Computed values

[Mn(C$_{6}$H$_{5}$O$_{7}$)(OH)(H$_{2}$O)$_{4}$]²⁻ dianion in the aqueous phase, distorted octahedral, sextet, ligand bound by 1 carboxyl O, protonated at alcohol O; ligand, in any protonation state: citrate
functional: B3LYP-D4/C-PCM with no outer waters
Mn–O_carboxyl bond distance: 2.148 Å
bond length R(Mn–OH): 2.059 Å
shortest Mn–OH2 bond length: 2.232 Å
largest Mn–O$_{w}$ bond distance: 2.509 Å

ZrC (space group Fm-3m), dissolved Au, rich limits set by the pure elements or spontaneous vacancies, ignoring other compounds
functional: RPBE on r2SCAN geometries
remark: the same calculation in r2SCAN missed its lab check; this route is in doubt
equilibrium activation energy Q for diffusion via Zr vacancies in the Zr-rich limit, measured from its lowest-energy site: 11.34 eV
equilibrium activation energy Q for diffusion via Zr vacancies in the C-rich limit, measured from its lowest-energy site: 8.71 eV

aqueous-phase scission of the indium–nitrogen bond in In(OH)$_{2}$(H$_{2}$O)-NHIn(OH)$_{2}$(H$_{2}$O) (a molecular model for InN) by HCl, 3 additional explicit water molecules, 1 M preassociated etchant, incoming ligand binds to the metal first
functional: r2SCAN-D4/SMD//B3LYP-D4
remark: this method missed its lab check; the metal has fewer neighbors than in many solids, so may react far more easily than its film; the metal may hold too few waters; ωB97M-V's barriers on metals are below measured ones; forms with a further bridge, which can be much lower, were left out
Gibbs free energy barrier at 25 °C (largest rise from the reactants or any preceding minimum): 54.7 kJ/mol
log10 of the per-bond transition state theory rate in s⁻¹ at 25 °C with 1 M preformed etchant complex: 3.2

Ge-I, P$_{Ge}$, charge state +1
functional: PBEsol (partly with r2SCAN force constants) + T-matrix
remark: not checked against measurements; the host's gap nearly or wholly closes in this functional
ν$_{res}$, lowest resonant scattering frequency of phonons, sharp or broad, from phase shifts: 3.3 THz

polar orthorhombic (Pca21) HfO2 with Al on 12.5% of the cation sites and compensating vacancies on 3.12% of the O sites, (001) film at -2% biaxial strain, one quasi-random Hf28Al4O62 cell, uniform polarization reversal with oxygen crossing the cation planes, through Pbcm
functional: r2SCAN+rVV10
remark: not checked against measurements; a more distorted form of the stress-free polar phase is lower
switching barrier E$_{b}$: 158.1 meV per formula unit
total energy change on polarization reversal with the dopant configuration frozen: 10.2 meV per formula unit
P$_{s}$ along c (ΔP/2): 82.9 μC cm⁻²

non-crystalline In–Ga–Zn oxide with [In]:[Ga]:[Zn] = 2:3:1, In atom (bonded to 6 O; 3.48 Å from the defect) at interstitial H (charge -1; as a hydroxyl; nearest metals Ga at 2.6 Å, Ga at 2.6 Å, Ga at 2.8 Å, Ga at 3.4 Å and Zn at 3.4 Å)
functional: r2SCAN meta-GGA
remark: not checked against measurements; a learned potential made the glass; it may ionize in a larger cell; metals trap two of the electrons, and in HSE06 such forms are almost never as stable as charge +1; without the cell's charged background, about 0.2 eV higher per unit of positive charge; with the core hole its sign may differ
initial-state contribution to the In 1s binding energy shift from the average over In atoms in the defect-free film: -0.24 eV
initial-state ΔBE(In 1s) vs. the same atom without the defect: 0.00 eV

zincblende GaAs (space group F$\bar{4}$3m, cubic), Ta$_{i}$, spin-polarized, total moment 3 μB at charge state +2 and 2 μB at charge state +1
functional: DD-r2SCAN
ΔQ (+2/+1): 2.55 amu^½ Å
largest single-atom relaxation between charge states +2 and +1: 0.10 Å

β-Ga$_{2}$O$_{3}$, nearest-neighbor Be$_{Ga}$–Ge$_{Ga}$ pair, charge +1, spin 1/2, on the Ga site with 4 O at a mean 1.84 Å and the Ga site with 4 O at a mean 1.84 Å, about C1 symmetry, nucleus: Ga with 6 O at 1.91 to 2.12 Å, 2.12 Å from the atom with the most spin
functional: r2SCAN on HSE06 geometries
remark: the isotropic part lacks core polarization; in a test radical the isotropic part was over 25% off the all-electron value
Fermi contact term for ⁶⁹Ga: -44.3 MHz
axial hyperfine coupling constant b of ⁶⁹Ga (with A∥ = a + 2b): -1.03 MHz

low-cristobalite SiO$_{2}$(101) carrying 4.9 single (Q³) SiOH groups per 100 Å², reaction O-SiI3* + H2O → O-SiI2(OH)* + HI (co-reactant's ligand exchange; following O-H* + SiI4 → O-SiI3* + HI; the grafted Si is bonded to one O of the surface), lateral cell size 1.63 nm²
functional: transition-state theory on rev-vdW-DF2//r2SCAN+rVV10
remark: r2SCAN+rVV10 missed its lab check on barriers
log10 of the reaction rate per free site (s⁻¹) from the gas phase at 1 Torr and 100 °C: -1.0
log10 of the reaction rate per free site (s⁻¹) from the gas phase at 1 Torr and 200 °C: -0.7
log10 of the reaction rate per free site (s⁻¹) from the gas phase at 1 Torr and 300 °C: -0.4
log10 of the reaction rate per free site (s⁻¹) from the gas phase at 1 Torr and 400 °C: -0.3
log10 of the rate constant (s⁻¹) for reaction from the adsorbed state at 100 °C: 1.1
log10 of the rate constant (s⁻¹) for reaction from the adsorbed state at 200 °C: 3.3

Cu at the Σ11 (113)[1$\bar{1}$0] STGB in bcc Mo, 1 solute atom per 0.99 nm²
functional: DFT (PBEsol)
remark: the same calculation in r2SCAN missed its lab check
segregation energy at the most stable site, relative to a substitutional site in bulk Mo (negative = favorable segregation): -0.95 eV

Sc-doped stepped Ru(10$\bar{1}$5) (one dopant atom on the Ru site 3.9 Å below the surface)
functional: r2SCAN+rVV10 on rescaled rev-vdW-DF2 geometries
remark: the same calculation in rev-vdW-DF2 missed its lab check on pure metals
Sc_Ru defect formation energy with chemical potentials from solid Sc and solid Ru: -0.56 eV

acetylacetone (enol) adsorbed on bare IrO2(110), coverage 0.83 per nm², reacted: split into C5H7O2 (on Ir) and H (on O), 1 C-H bond opened
functional: rev-vdW-DF2
remark: the same calculation in r2SCAN+rVV10 missed its lab check; the thin slab distorts; other products may be lower
reaction energy for chemisorption from the gas, with reaction at the surface (negative = exothermic): -3.84 eV

bixbyite In$_{2}$O$_{3}$, B$_{In}$, 24d site, 6-fold O coordination, mean distance 2.19 Å
functional: r2SCAN meta-GGA
remark: this charge state isn't settled
d$_{min}$(B–O), q = +4: 1.39 Å
off-center distance of the B dopant, charge state +4: 1.02 Å

LaAlO$_{3}$ in non-crystalline form, one H2 molecule, at one cell's bottleneck, in a ring of 1 Al, 3 La and 4 O atoms, centred 1.83 Å from the nearest atom of the undisturbed glass, closest contact H to O 1.89 Å
functional: rev-vdW-DF2 on r2SCAN+rVV10 geometries
remark: not checked against measurements; a learned potential made the glass; for the intact gas, which may also react with the glass; a lower path may be missing
bottleneck energy of the easiest permeation path through the glass, relative to the permeant in vacuum: 1.39 eV

a Ge dangling bond (backed by two Ge and one Si) with added OH near the interface of SiO2 on relaxed Si0.25Ge0.75(001), 0.5 Å into the Si0.25Ge0.75 from interface 2
functional: HSE06 hybrid DFT
remark: one site in one model; a metastable level; a lower structure may be missing; the passivant doesn't stay bonded at the defect; the defect moves or rebonds away from this site; its rebonding leaves an atom further out short of a bond; its depth differs with its charge; this method missed its lab check
E$_{t}$ − E$_{v}$ (-1/-2), Si$_{0.25}$Ge$_{0.75}$: 0.71 eV

WS$_{2}$, 6 layers, stacking sequence AbA/BcB/CaC/AbA/CaC/BcB, stacking notation starts at the bottom, capitals mark anions
functional: rev-vdW-DF2
remark: not checked against measurements
site-averaged electrostatic potential difference φ_2 − φ_1 (layers indexed bottom to top): -52.2 mV
site-averaged electrostatic potential difference φ_3 − φ_2 (layers indexed bottom to top): -61.0 mV
site-averaged electrostatic potential difference φ_4 − φ_3 (layers indexed bottom to top): -60.2 mV
site-averaged electrostatic potential difference φ_5 − φ_4 (layers indexed bottom to top): 60.1 mV
site-averaged electrostatic potential difference φ_6 − φ_5 (layers indexed bottom to top): 52.2 mV